Calculated properties

amorphous InGaZnO4, Ga atom (bonded to 4 O; 3.99 Å from the defect) at an O vacancy holding one H (charge +1; as H on metal; the missing O was bonded to 1 In, 1 Ga and 1 Zn; nearest metals Ga at 1.8 Å, Zn at 2.1 Å, In at 2.4 Å, Zn at 3.0 Å and Ga at 3.5 Å) by HSE06 on r2SCAN geometries (remark: such values missed their lab check; a learned potential made the glass; includes a lasting rearrangement of the glass; the sign means little, as η is near 1) -> ⁷¹Ga quadrupolar coupling constant C_Q -6.4 MHz
*CHCCCH → *CHCCC + *H over Mo(110) by rev-vdW-DF2 (remark: this method missed its lab check) -> reaction barrier measured from the adsorbed reactant 0.90 eV, transition-state energy relative to the gas-phase reactant -4.91 eV
2H-WS2, (C_{S} + C_{S}) complex, 2H polytype, at the measured lattice, charge -2, atom: W with 2 C at 2.03 Å and 4 S at 2.39 Å, 2.0 Å from the defect by PBEsol ΔSCF on r2SCAN geometries (remark: such values missed their lab check, which had only other elements) -> W 4f core-level shift relative to the perfect crystal -1.32 eV
4H-SiC (P63mc), interstitial Si, 4H polytype, charge -1, spin 1/2, about C1 symmetry, nucleus: Si with 2 C at 1.79 to 1.85 Å and 3 Si at 2.04 to 2.48 Å, part of the defect and with the most spin by PBEsol on HSE06 geometries (remark: this charge is never the stable one; the isotropic part lacks core polarization) -> Fermi-contact hyperfine coupling a for silicon-29 -150 MHz, axial component b of the ²⁹Si hyperfine tensor (A∥ = a + 2b) -48.2 MHz
Si adatom layer on the (111) face of copper, 0.9 nm² cell by optB88-vdW//rev-vdW-DF2 (remark: lies above a mixture of thinner and denser layers in rev-vdW-DF2) -> mean reaction energy per adsorbate for forming the adlayer from SiH4(g) and H2(g), at 4.4 nm⁻² -0.04 eV, mean reaction energy per adsorbate for forming the adlayer from SiH4(g) and H2(g), at 6.7 nm⁻² -0.06 eV, mean reaction energy per adsorbate for forming the adlayer from SiH4(g) and H2(g), at 8.9 nm⁻² -0.15 eV, mean reaction energy per adsorbate for forming the adlayer from SiH4(g) and H2(g), at 11.1 nm⁻² -0.21 eV
Si0.5Ge0.5(100) with Si–OH and Ge–H on every dimer, alternating sides along the dimer row, Cl atom (in ClMoO2; bonded to Mo) of the adsorbed product of the step O-H* + MoO2Cl2 → O-MoO2Cl* + HCl, coverage 0.82 per nm² by r2SCAN ΔSCF on r2SCAN+rVV10 geometries (remark: not checked against measurements; one random arrangement of the alloy; the product may have lower forms; less sure, as electrons probably drifted into a level that the hole pulls down) -> Cl 2p3/2 XPS chemical shift referenced to the Cl atom bonded to Mo in the free MoO2Cl2 molecule -2.28 eV, core-hole screening part of the Cl 2p3/2 CLS relative to Cl bonded to Mo in an isolated MoO2Cl2 molecule -1.74 eV
F/α-cristobalite SiO2(101) at a coverage of 4.9 nm⁻², etch step (*O)SiF3 + HF(g) + H2O(g) → *OH + H2O(g) + SiF4(g) (HF breaking the last Si-O back bond, with H2O as the proton's relay; once the site has reacted with 2 HF), 1.63 nm² cell by r2SCAN+rVV10 (remark: the saddle covers only a later part of the step) -> Si-F distance at the transition state (a bond that the reaction forms) 1.70 Å, O-H distance at the transition state (a bond that the reaction forms, shorter of two) 0.98 Å, O-H distance at the transition state (a bond that the reaction forms, longer of two) 1.53 Å, fluorine–hydrogen separation in the transition state for the bond that breaks 2.59 Å, oxygen–hydrogen separation in the transition state for the bond that breaks 1.04 Å, silicon–oxygen separation in the transition state for the bond that breaks 1.76 Å
Sn adatom on free-standing monolayer SnS (puckered) by r2SCAN+rVV10 (remark: such values missed their lab check) -> (+1/+2) thermodynamic transition level above the valence band edge 0.55 eV, (+1/+2) thermodynamic transition level below the conduction band edge 1.31 eV, vacuum-aligned ε(+2/+1) -4.40 eV, (0/+1) thermodynamic transition level above the valence band edge 0.86 eV, (0/+1) thermodynamic transition level below the conduction band edge 1.01 eV, vacuum-aligned ε(+1/0) -4.09 eV
reaction AlH(Me-amd)* → AlH* + Me-amd* on Al-terminated θ-CuAl2(001), Me-amd: N,N'-dimethylacetamidinate by RPBE//rev-vdW-DF2 (remark: this method puts whole depositions too far uphill) -> reaction energy relative to isolated adsorbed species, without coadsorbate interactions -0.41 eV
silicon (100)-(2×1) surface with one OH group and one hydrogen atom per dimer and the groups lined up on one side of the row, band of the Si-O stretch of O bonded to Hf and Si (mixed with the Hf-O stretch of O bonded to Hf and Si; one mode per cell) at the reacting site after the step O-H* + Hf(NEtMe)4 → O-Hf(NEtMe)3* + HNEtMe, 1.2 nm² cell by DFT (PBEsol) (remark: the product may have lower forms) -> ν̃_harm 937 cm⁻¹
gas-phase reaction ScCp2(vinyl) → ScCp2 + vinyl by a collision-limit estimate on PBE0-D3(BJ) (remark: not checked against measurements) -> upper bound on log10(k∞/s⁻¹) at 200 °C -12.2, upper bound on log10(k∞/s⁻¹) at 300 °C -6.7, upper bound on log10(k∞/s⁻¹) at 400 °C -2.9
O vacancy holding two H in amorphous In-Ga-Zn oxide (In:Ga:Zn = 5:1:3), mean over sites by HSE06 hybrid DFT (remark: a learned potential made the glass; not checked against measurements) -> ΔE‡ of the lowest-barrier H hop among metals, defect charge 0 0.84 eV
the reaction Rh(CO)2* → Rh(CO)* + CO* on Rh(111) by r2SCAN+rVV10//rev-vdW-DF2 (remark: the same calculation in rev-vdW-DF2 missed its lab check; the slab's lower magnetic state isn't used) -> reaction barrier measured from the adsorbed reactant 0.35 eV
the gas-phase dissociative ionization e⁻ + SiF2(NH3) → SiF2⁺ + NH3 + 2 e⁻ by B2GP-PLYP-D3(BJ)//ωB97X-D3(BJ) (remark: not checked against measurements) -> thermochemical threshold at 0 K 11.27 eV
zinc blende GaN with Li on 4.17% of the cation sites and Zr on 8.33% of the cation sites, stress-free, one quasi-random Ga42Zr4Li2N48 cell by r2SCAN+rVV10 (remark: the same calculation in HSE06 missed its lab check) -> computed bandgap energy (counting any defect levels) 1.66 eV
amorphous TiO2 with 4.1 OH/nm², reaction [C6H6N]* + Ru(tmm)(CO)3 → [C6H6N]Ru(tmm)(CO)2* + CO (Ru(tmm)(CO)3 = tricarbonyl(trimethylenemethane)ruthenium) at a full inhibitor layer of aniline (bound by aniline + OH* → C6H6N* + H2O; 2.7 per nm²), less one molecule per cell,, 1.46 nm² cell by rev-vdW-DF2//r2SCAN+rVV10 (remark: not checked against measurements; from a constrained structure, not a true saddle; one patch of a glass that a learned potential made) -> saddle-point energy relative to the isolated reactants 1.25 eV, transition-state energy relative to the adsorbed state 1.89 eV